Simulation summary

We ran r2SCAN+U on CrCaF6 in R-3, no. 148 and found that its F_vib(50 K) is 54 meV per atom, its F_vib(100 K) is 51 meV per atom, its F_vib(200 K) is 38 meV per atom, its F_vib(298 K) is 17 meV per atom, its F_vib(600 K) is -88 meV per atom and its F_vib(1000 K) is -283 meV per atom.
We ran r²SCAN on scheelite-type lutetium orthovanadate and found that its F_vib(50 K) is 72 meV per atom, its F_vib(100 K) is 70 meV per atom, its F_vib(200 K) is 62 meV per atom, its F_vib(298 K) is 46 meV per atom, its F_vib(600 K) is -39 meV per atom and its F_vib(1000 K) is -204 meV per atom.
We ran r²SCAN on V4YLa3O16 in C222, no. 21 and found that its F_vib(50 K) is 69 meV per atom, its F_vib(100 K) is 67 meV per atom, its F_vib(200 K) is 57 meV per atom, its F_vib(298 K) is 39 meV per atom, its F_vib(600 K) is -51 meV per atom and its F_vib(1000 K) is -225 meV per atom.
We ran r²SCAN on Sc3CoC4 in Immm and found that its F_vib(50 K) is 78 meV per atom, its F_vib(100 K) is 77 meV per atom, its F_vib(200 K) is 72 meV per atom, its F_vib(298 K) is 59 meV per atom, its F_vib(600 K) is -12 meV per atom and its F_vib(1000 K) is -161 meV per atom.
We ran r²SCAN on GaRuMoLi in F-43m, no. 216 and found that its F_vib(50 K) is 46 meV per atom, its F_vib(100 K) is 44 meV per atom, its F_vib(200 K) is 32 meV per atom, its F_vib(298 K) is 10 meV per atom, its F_vib(600 K) is -96 meV per atom and its F_vib(1000 K) is -296 meV per atom.
When Ba3NaSbO6 in R-3c, no. 167 is calculated with r²SCAN, the F_vib(50 K) is 49 meV per atom, the F_vib(100 K) is 47 meV per atom, the F_vib(200 K) is 33 meV per atom, the F_vib(298 K) is 11 meV per atom, the F_vib(600 K) is -97 meV per atom and the F_vib(1000 K) is -298 meV per atom.
When Cs2NaAgF6 in Fm-3m is calculated with r²SCAN, the F_vib(50 K) is 35 meV per atom, the F_vib(100 K) is 31 meV per atom, the F_vib(200 K) is 12 meV per atom, the F_vib(298 K) is -17 meV per atom, the F_vib(600 K) is -148 meV per atom and the F_vib(1000 K) is -381 meV per atom.
We ran r²SCAN on A15 trichromium silicide and found that its F_vib(50 K) is 53 meV per atom, its F_vib(100 K) is 53 meV per atom, its F_vib(200 K) is 45 meV per atom, its F_vib(298 K) is 28 meV per atom, its F_vib(600 K) is -61 meV per atom and its F_vib(1000 K) is -237 meV per atom.
When delafossite CeKS2 is calculated with r2SCAN+rVV10, the F_vib(50 K) is 29 meV per atom, the F_vib(100 K) is 26 meV per atom, the F_vib(200 K) is 6 meV per atom, the F_vib(298 K) is -24 meV per atom, the F_vib(600 K) is -160 meV per atom and the F_vib(1000 K) is -401 meV per atom.
When AuMgCa4 in F-43m, no. 216 is calculated with r²SCAN, the F_vib(50 K) is 21 meV per atom, the F_vib(100 K) is 15 meV per atom, the F_vib(200 K) is -12 meV per atom, the F_vib(298 K) is -49 meV per atom, the F_vib(600 K) is -210 meV per atom and the F_vib(1000 K) is -483 meV per atom.
When Al2AuCuSe4 in I-42m, no. 121 is calculated with r²SCAN, the F_vib(50 K) is 30 meV per atom, the F_vib(100 K) is 24 meV per atom, the F_vib(200 K) is 0.0 meV per atom, the F_vib(298 K) is -35 meV per atom, the F_vib(600 K) is -183 meV per atom and the F_vib(1000 K) is -439 meV per atom.
We ran r²SCAN on rubidium hydrogen selenate in P212121, no. 19 and found that its F_vib(50 K) is 97 meV per atom, its F_vib(100 K) is 93 meV per atom, its F_vib(200 K) is 78 meV per atom, its F_vib(298 K) is 56 meV per atom, its F_vib(600 K) is -42 meV per atom and its F_vib(1000 K) is -224 meV per atom.
We ran r2SCAN+U on FeZnBi2O6 in R3, no. 146 and found that its F_vib(50 K) is 51 meV per atom, its F_vib(100 K) is 48 meV per atom, its F_vib(200 K) is 36 meV per atom, its F_vib(298 K) is 14 meV per atom, its F_vib(600 K) is -90 meV per atom and its F_vib(1000 K) is -286 meV per atom.
We ran r²SCAN on GaPtY in Pnma, no. 62 and found that its F_vib(50 K) is 23 meV per atom, its F_vib(100 K) is 18 meV per atom, its F_vib(200 K) is -7 meV per atom, its F_vib(298 K) is -42 meV per atom, its F_vib(600 K) is -196 meV per atom and its F_vib(1000 K) is -460 meV per atom.
When NiAs-type TiAs in P63/mmc is calculated with r²SCAN, the F_vib(50 K) is 37 meV per atom, the F_vib(100 K) is 34 meV per atom, the F_vib(200 K) is 20 meV per atom, the F_vib(298 K) is -5 meV per atom, the F_vib(600 K) is -123 meV per atom and the F_vib(1000 K) is -338 meV per atom.
When Ba4GeP4 in P-43n is calculated with r2SCAN+rVV10, the F_vib(50 K) is 27 meV per atom, the F_vib(100 K) is 21 meV per atom, the F_vib(200 K) is -2 meV per atom, the F_vib(298 K) is -37 meV per atom, the F_vib(600 K) is -186 meV per atom and the F_vib(1000 K) is -444 meV per atom.
When Al9Ni2Sr in P6/mmm, no. 191 is calculated with r²SCAN, the F_vib(50 K) is 42 meV per atom, the F_vib(100 K) is 40 meV per atom, the F_vib(200 K) is 27 meV per atom, the F_vib(298 K) is 4 meV per atom, the F_vib(600 K) is -107 meV per atom and the F_vib(1000 K) is -313 meV per atom.
We ran r²SCAN on HgCu2SiSe2S2 in C2, no. 5 and found that its F_vib(50 K) is 34 meV per atom, its F_vib(100 K) is 29 meV per atom, its F_vib(200 K) is 7 meV per atom, its F_vib(298 K) is -24 meV per atom, its F_vib(600 K) is -163 meV per atom and its F_vib(1000 K) is -406 meV per atom.
When CaV4O10 in Pmm2 is calculated with r2SCAN+U, the F_vib(50 K) is 75 meV per atom, the F_vib(100 K) is 74 meV per atom, the F_vib(200 K) is 66 meV per atom, the F_vib(298 K) is 50 meV per atom, the F_vib(600 K) is -31 meV per atom and the F_vib(1000 K) is -192 meV per atom.
When VBeLa3S7 in P63, no. 173 is calculated with r²SCAN, the F_vib(50 K) is 39 meV per atom, the F_vib(100 K) is 36 meV per atom, the F_vib(200 K) is 20 meV per atom, the F_vib(298 K) is -6 meV per atom, the F_vib(600 K) is -127 meV per atom and the F_vib(1000 K) is -347 meV per atom.
We ran r2SCAN+U on cobalt hydroxychloride in C2/m, no. 12 and found that its F_vib(50 K) is 142 meV per atom, its F_vib(100 K) is 140 meV per atom, its F_vib(200 K) is 132 meV per atom, its F_vib(298 K) is 117 meV per atom, its F_vib(600 K) is 42 meV per atom and its F_vib(1000 K) is -106 meV per atom.
We ran r²SCAN on Al2CaSrSi2N6 in P1, no. 1 and found that its F_vib(50 K) is 90 meV per atom, its F_vib(100 K) is 89 meV per atom, its F_vib(200 K) is 83 meV per atom, its F_vib(298 K) is 72 meV per atom, its F_vib(600 K) is 5 meV per atom and its F_vib(1000 K) is -135 meV per atom.
When aluminum monoselenide in C2/m, no. 12 is calculated with r2SCAN+rVV10, the F_vib(50 K) is 39 meV per atom, the F_vib(100 K) is 36 meV per atom, the F_vib(200 K) is 19 meV per atom, the F_vib(298 K) is -8 meV per atom, the F_vib(600 K) is -131 meV per atom and the F_vib(1000 K) is -353 meV per atom.
When SmK2P2S7 in C2, no. 5 is calculated with r2SCAN+rVV10, the F_vib(50 K) is 43 meV per atom, the F_vib(100 K) is 39 meV per atom, the F_vib(200 K) is 21 meV per atom, the F_vib(298 K) is -7 meV per atom, the F_vib(600 K) is -131 meV per atom and the F_vib(1000 K) is -354 meV per atom.
We ran r²SCAN on V4AlC3 MAX phase in P63/mmc and found that its F_vib(50 K) is 78 meV per atom, its F_vib(100 K) is 78 meV per atom, its F_vib(200 K) is 72 meV per atom, its F_vib(298 K) is 61 meV per atom, its F_vib(600 K) is -9 meV per atom and its F_vib(1000 K) is -155 meV per atom.
When K2Cu(CO3)2 in Fdd2 is calculated with r²SCAN, the F_vib(50 K) is 91 meV per atom, the F_vib(100 K) is 89 meV per atom, the F_vib(200 K) is 77 meV per atom, the F_vib(298 K) is 58 meV per atom, the F_vib(600 K) is -33 meV per atom and the F_vib(1000 K) is -203 meV per atom.
We ran r2SCAN+rVV10 on Pt3MnO8 in R-3m, no. 166 and found that its F_vib(50 K) is 78 meV per atom, its F_vib(100 K) is 77 meV per atom, its F_vib(200 K) is 70 meV per atom, its F_vib(298 K) is 57 meV per atom, its F_vib(600 K) is -16 meV per atom and its F_vib(1000 K) is -167 meV per atom.
When rubidium tetrafluoroberyllate in Pnma, no. 62 is calculated with r²SCAN, the F_vib(50 K) is 51 meV per atom, the F_vib(100 K) is 47 meV per atom, the F_vib(200 K) is 29 meV per atom, the F_vib(298 K) is 2 meV per atom, the F_vib(600 K) is -120 meV per atom and the F_vib(1000 K) is -337 meV per atom.
We ran r²SCAN on rhombohedral lanthanum gallate in R-3c, no. 167 and found that its F_vib(50 K) is 58 meV per atom, its F_vib(100 K) is 56 meV per atom, its F_vib(200 K) is 46 meV per atom, its F_vib(298 K) is 27 meV per atom, its F_vib(600 K) is -68 meV per atom and its F_vib(1000 K) is -251 meV per atom.
We ran r²SCAN on CrMnAgS4 in Imma, no. 74 and found that its F_vib(50 K) is 42 meV per atom, its F_vib(100 K) is 39 meV per atom, its F_vib(200 K) is 25 meV per atom, its F_vib(298 K) is 1 meV per atom, its F_vib(600 K) is -113 meV per atom and its F_vib(1000 K) is -322 meV per atom.
When MnSr2SbO6 in I4/m, no. 87 is calculated with r2SCAN+U, the F_vib(50 K) is 59 meV per atom, the F_vib(100 K) is 58 meV per atom, the F_vib(200 K) is 47 meV per atom, the F_vib(298 K) is 29 meV per atom, the F_vib(600 K) is -65 meV per atom and the F_vib(1000 K) is -246 meV per atom.
We ran r²SCAN on La2O2Se in P-3m1 and found that its F_vib(50 K) is 40 meV per atom, its F_vib(100 K) is 37 meV per atom, its F_vib(200 K) is 21 meV per atom, its F_vib(298 K) is -5 meV per atom, its F_vib(600 K) is -125 meV per atom and its F_vib(1000 K) is -342 meV per atom.